With transition-state theory on rev-vdW-DF2//r2SCAN+rVV10, we obtain for bis(ethylcyclopentadienyl)ruthenium adsorbed on a full inhibitor layer of bis(dimethylamino)dimethylsilane (bound by SiMe2(NMe2)2 + H* → SiC4H12N* + C2H7N; 2.3 per nm²), less one molecule per cell, on hydroxylated monoclinic ZrO2(-111), with 4.5 bridging OH per nm² (1.33 nm² cell) (remark: not checked against measurements; with estimated vibrations) a Arrhenius activation energy of molecular desorption (250 °C) of 0.89 eV, a log10 of the rate constant of molecular desorption in s⁻¹ (150 °C) of 7.6, a log10 of the rate constant of molecular desorption in s⁻¹ (250 °C) of 9.7 and a log10 of the rate constant of molecular desorption in s⁻¹ (350 °C) of 11.0.

Calculations on butyltrihydroxysilane adsorbed on methylated amorphous SiO2 (a model of SiOCH), with 2.8 Si-CH3 and 1.4 OH per nm² (1.45 nm² cell) with transition-state theory on rev-vdW-DF2//r2SCAN+rVV10 (remark: not checked against measurements; one patch of a glass that a learned potential made; the slab may have a lower form) yield a Arrhenius activation energy of molecular desorption (250 °C) of 0.95 eV, a log10 of the rate constant of molecular desorption in s⁻¹ (150 °C) of 8.5, a log10 of the rate constant of molecular desorption in s⁻¹ (250 °C) of 10.7, a log10 of the rate constant of molecular desorption in s⁻¹ (350 °C) of 12.1 and a log10 of the rate constant of molecular desorption in s⁻¹ (450 °C) of 13.2.

Calculations on the reaction Ni(CH3CH(CH3)NCHCHNC(CH3)CH3)* → Ni* + CH3CH(CH3)NCHCHNC(CH3)CH3* on Ni/Si-terminated NiSi(111) with rev-vdW-DF2 (remark: this method puts whole depositions too far uphill; the surface itself rearranges) yield a reaction energy (each species adsorbed separately) of -0.27 eV.

With GGA-PBEsol, we obtain for perovskite-phase CaTiO3 with 2 nitrogen substituted for oxygen and 1 oxygen vacancy for every 8 formula units (lowest-energy configuration found, zero stress, space group P1, pseudocubic axes a ≤ b ≤ c, single-domain response at 0 K and constant strain) (remark: the same calculation in r2SCAN+rVV10 missed its lab check; the cell is polar, so this may be a frozen ferroelectric's response; r2SCAN+rVV10 overestimates undoped CaTiO3's permittivity) a mean static permittivity of 139, a static permittivity along a of 105, a static permittivity along b of 133 and a static permittivity along c of 179.

Calculations on the reaction C6H17N2Si* + H2 → SiMe2(NMe2)2 + H* at a full inhibitor layer of bis(dimethylamino)dimethylsilane (bound by SiMe2(NMe2)2 → SiC6H17N2* + ½ H2; 0.7 per nm²) on Co (0001), bare (cell footprint 1.47 nm²) with r2SCAN+rVV10 (remark: this method missed its lab check on layers' densities and losses; a higher saddle may lie on the way) yield a transition-state energy (relative to the separated reactants) of 0.38 eV.

Calculations on dissociative electron capture by gaseous RuCl3 to give RuCl2 + Cl⁻ with r2SCAN-D4//ωB97X-D3(BJ) (remark: not checked against measurements) yield a thermochemical threshold energy at 0 K of -0.78 eV.

Calculations on Zn and Zr co-doped wurtzite AlN (8.33% and 8.33% of cation sites, respectively) ((0001) growth plane, -2% biaxial strain, disorder represented by a single quasi-random Al40Zn4Zr4N48 supercell) with HSE06 on r2SCAN+rVV10 geometries (remark: this method missed its lab check) yield a calculated band gap (counting any defect levels) of 3.6 eV.

Calculations on fluorine at the [1-10] tilt Σ3 (111) symmetric coincidence-site-lattice grain boundary in BCC Mo (Γ = 1/0.69 atoms/nm²) with RPBE (remark: only its sign in r2SCAN was checked against measurements) yield a Rice-Wang change in the work of separation per solute atom (negative if embrittling) (solute at its most stable site on either fracture surface) of -3.45 eV.

With LAK, we obtain for CuAu3 (Pm-3m) (cell and coordinates from the r²SCAN meta-GGA) a ballistic conductance per area (across the (001) plane) of 0.748 ×10¹⁵ S/m², a ballistic conductance per area (across the (110) plane) of 0.791 ×10¹⁵ S/m² and a ballistic conductance per area (across the (111) plane) of 0.772 ×10¹⁵ S/m².

Calculations on the reaction O-[C3H7Cl2Si]* + Hf(NMe2)4 → O-Hf(NMe2)3* + [C3H7Cl2Si]NMe2* (Hf(NMe2)4 = tetrakis(dimethylamido)hafnium) at a full inhibitor layer of trichloro(propyl)silane (bound by Si(nPr)Cl3 + H* → SiC3H7Cl2* + HCl; 2.5 per nm²), less one molecule per cell, on amorphous HfO2 with 6.7 OH per nm² (1.19 nm² cell) with r2SCAN+rVV10 (remark: not checked against measurements; a higher saddle may lie on the way; an unconfirmed saddle; one patch of a glass that a learned potential made) yield a transition-state energy (relative to the separated reactants) of -0.30 eV and an activation barrier (from the adsorbed state) of 0.65 eV.

With DFT-LDA, we obtain for monoclinic P21/c ZrO2 doped with 6.25% Ce on the cation sites (epitaxially strained to the (111) plane of the polar phase at +2% biaxial strain, in its own lowest-energy orientation, single Zr30Ce2O64 SQS) (remark: not checked against measurements) an energy relative to the polar Pca21 film of -6.8 meV per formula unit.

Calculations on non-crystalline In-Hf oxide with In and Hf in a 5:1 molar ratio with DD-PBE0 (remark: a learned potential made the glass; not checked against measurements) yield an electronic dielectric constant of 4.11.

With GGA-PBEsol, we obtain for RuAl (CsCl prototype) with Al replaced by Ru at the asymmetric Σ27 (1 -4 1)//(-11 -4 5) 35.4° grain boundary (lowest-energy configuration found, 7.06 antisites/nm²) (remark: not checked against measurements) a segregation energy from a substitutional site in bulk RuAl (negative if bound) (mean per antisite atom) of -0.81 eV.

Calculations on oxygen vacancy (V_O) in a-Ga2O3 (sample #6 (180 atoms), Fermi level at the CBM, relative to ½O2) with HSE (remark: a learned potential made the glass; not checked against measurements; corrected for the glass's own relaxation) yield a lowest formation energy plus long-range migration barrier (charge +2) of 5.12 eV.

Calculations on the gas-phase reaction e + IrHCl → IrH + Cl⁺ + 2e with B2GP-PLYP-D3(BJ)//ωB97X-D3(BJ) (remark: not checked against measurements) yield a thermochemical threshold energy at 0 K of 16.22 eV.

With rev-vdW-DF2, we obtain for WCl3_ads on tungsten (110) (remark: this method missed its lab check on binding energies; some starts fell apart, so it may be short-lived) a harmonic free energy of adsorption at 10 Pa (200 °C) of -4.31 eV, a harmonic free energy of adsorption at 10 Pa (300 °C) of -4.01 eV and a harmonic free energy of adsorption at 10 Pa (400 °C) of -3.72 eV.

With r2SCAN+rVV10, we obtain for the β-Si3N4 (10-10) facet modified from the bare state by swapping out 2 N for 3 O at a coverage of 0.8 swaps per nm² (simulation cell with a 1.32 nm² cross-section parallel to the surface) (remark: a rebuilt layer, which a real surface needn't reach) a mean Bader charge before the modification (surface Si bonded to 1 O of the added atoms) of 3.16 e, a mean Bader charge after the modification (surface Si bonded to 1 O of the added atoms) of 3.23 e, a mean length of the intact back bonds to N before the modification (surface Si bonded to 1 O of the added atoms) of 1.747 Å and a mean length of the intact back bonds to N after the modification (surface Si bonded to 1 O of the added atoms) of 1.732 Å.

Calculations on an O atom (bonded to 1 In and 3 Zn; 2.87 Å from the defect) at an O vacancy (charge +2; the missing O was bonded to 2 In, 1 Ga and 1 Zn; nearest metals In at 1.9 Å, Zn at 2.0 Å, Ga at 2.4 Å, In at 2.6 Å and Zn at 3.2 Å) in amorphous multicomponent oxide with In, Ga and Zn cations in a mole ratio of 1:1:4 with r²SCAN (remark: such values missed their lab check; a learned potential made the glass; the sign means little, as η is near 1) yield a quadrupole coupling C_Q of ¹⁷O of 2.58 MHz and a field-gradient asymmetry η of 0.90.

With r2SCAN + T-matrix and Boltzmann transport, we obtain for a substitutional silicon impurity at the zinc site (Si_Zn) in wurtzite zinc oxide (q = +2, defect density 1×10²⁰ cm⁻³, without phonon-carrier scattering, orientational average) (remark: this method missed its lab check on dopants that give free carriers; the defect's scattering is probably a little low) a lattice thermal conductivity at 300 K (with only the defect's force-constant change) of 34.7 W/(m K).

With HISS, we obtain for V_O–Cl complex near the a-SiO2/a-InGaZnO4 interface, model 2 (a-SiO2 side of interface 1, d = 1.7 Å) (remark: one site in one model; includes a wider rearrangement of the stack; a nearby site is lower; a lower state of another sort isn't counted; not checked against measurements) a passivation reaction energy (negative if exothermic) exchanging atoms with Cl2 molecules (Fermi level at mid-gap of amorphous InGaZnO4) of -2.21 eV and a passivation reaction energy (negative if exothermic) from HCl, releasing 1/2 H2 (Fermi level at mid-gap of amorphous InGaZnO4) of -1.19 eV.

Calculations on one Cr atom on suspended single-layer 1H-TaS2 with one O substituting for S on the upper side (at the site where it settles coming from above, 48 atoms per repeat unit of the sheet) with rev-vdW-DF2 yield a work function (on the atom's side) of 5.64 eV.

Calculations on the gas-phase dissociative ionization e⁻ + SnH2F → SnH2⁺ (as loosely held pieces) + F + 2 e⁻ with B2GP-PLYP-D3(BJ)//ωB97X-D3(BJ) (remark: not checked against measurements) yield a thermochemical threshold energy at 0 K of 11.45 eV.

Calculations on the reaction Si-O + HF → Si-F + H-O of one molecule with one Si-O bond in organosilicate glass (SiCOH) with one methyl group to three Si (modelled as Si30C10O55H30) (mean over 3 typical bonds) with r2SCAN on r2SCAN+rVV10 geometries (remark: the same calculation in r2SCAN+rVV10 missed its lab check on reaction energies; the glass is a bond-switching model) yield a reaction energy (from the free gas and the empty glass, negative if favourable) of 0.10 eV.

With r2SCAN+rVV10, we obtain for a C atom (in C2H3O2; bonded to 3 H and C) of reacted acetic acid (split into C2H3O2 (on Al) and H (on N)) on bare AlN (10-10) substrate (adsorbed at an areal density of 1.08/nm²) (remark: other products may be lower) a bond length C-H of 1.09 Å, a bond length C-C of 1.49 Å and a height above the adsorbate-free surface's top heavy atom of 3.6 Å.